Compound & Space group & System & Theory & Result \\
\hline
(011) Au$_2$I$_3$Cl surface & P-1, No. 2 & - & r2SCAN+rVV10 & surface formation energy 0.12 J/m^2 \\
MgNi$_2$O$_4$ & I4$_1$/amd, No. 141 & - & r²SCAN & cell volume per atom 9.9 Å³ per atom \\
(010) Hf$_2$Ni$_3$Ga$_5$ surface & Cmc2$_1$, No. 36 & non-spin-polarized & r²SCAN & E$_{vac}$ − E$_F$ 4.62 eV \\
Co7Pd & P-6m2 & - & r²SCAN & maximum magnetic moment on an individual atom 1.99 μ_B; μ$_{0M}$ 1.69 T; absolute spin polarisation at the Fermi level 69 %; energy gain of the FM state over the most stable alternative spin configuration 147 meV per magnetic atom \\
Eu$_2$MgH$_6$ & P-3m1, No. 164 & - & HSE & heat of formation -0.50 eV/atom \\
Ti$_8$Nb$_2$Os & C2/m, No. 12 & - & r²SCAN & modulus of elasticity in shear 45.3 GPa; Young modulus 122 GPa \\
Fe$_6$Ge$_2$Si & P-62m, No. 189 & - & r²SCAN & cell volume per atom 12.2 Å³ per atom \\
NaTeF$_5$ (sodium pentafluorotellurate(IV)) & Pbcm, No. 57 & - & the RPA on formation and cohesion (on r2SCAN's orbitals) & ΔE$_f$^RPA -2.44 eV/atom; cohesive energy in the random-phase approximation 3.42 eV/atom \\
Zr$_{21}$S$_8$ & I4/m, No. 87 & - & r²SCAN & net spin moment 0.00 μB/atom \\
W$_5$Mn$_4$Ru & P4/mmm, No. 123 & double counting: fixed, bands: r2scan, kelvin: 600 & r2SCAN+DMFT at 600 K with a fixed double counting, paramagnetic & PM-state E$_{gap}$ (DMFT) 0.0 eV; DMFT mass enhancement 1.34; Sommerfeld coefficient γ per formula unit from DMFT 37.4 mJ/(mol K²); largest persistent on-site moment along one axis in the paramagnetic DMFT solution 0.50 μ_B; largest equal-time local moment along one axis in DMFT 1.92 μ_B \\
Ti$_3$Se$_4$ & P6$_3$/m, No. 176 & - & r²SCAN & heat of formation -1.37 eV/atom \\
C40 TaSi2 & P6422 & (22-43) surface & r²SCAN & surface formation energy 2.23 J/m^2 \\
Mg$_2$CdZnS$_4$ & I-42m, No. 121 & - & r2SCAN+rVV10 & modulus of elasticity in shear 22 GPa; Young modulus 59 GPa \\
Nb4CoSi & P4/mcc & (211) surface, no spin & r²SCAN & surface formation energy 2.53 J/m^2 \\
SrMg$_2$Sb$_2$ & P-3m1, No. 164 & - & HSE & calculated direct band gap 2.18 eV \\
(20-21) LuRuGe surface & P-62m, No. 189 & - & r²SCAN & surface formation energy 1.85 J/m^2 \\
KNaTe & Pnma, No. 62 & - & r2SCAN+rVV10 & modulus of elasticity in shear 12 GPa; Young modulus 30 GPa \\
ZrNiPb half-Heusler & - & - & r²SCAN & incompressibility 123 GPa \\
(210) Ti$_2$CrRh surface & P4/mmm, No. 123 & - & r²SCAN & E$_{vac}$ − E$_F$ 3.69 eV \\
Zn$_2$SeS & R3m, No. 160 & - & GW (G0W0 from HSE06) & calculated E$_{gap}$ 3.29 eV \\
ZrPtSn & F-43m & - & HSE & cell volume per atom 21.4 Å³ per atom \\
Fe13Ge2 & P-1 & (100) surface & GGA-PBEsol & surface formation energy 2.50 J/m^2 \\
Cd$_2$ZnTe$_2$Se & P3m1, No. 156 & - & r2SCAN+rVV10 & net spin moment 0.00 μB/atom \\
Rb2LiSbCl6 & Fm-3m & (100) surface & r²SCAN & surface formation energy 0.17 J/m^2 \\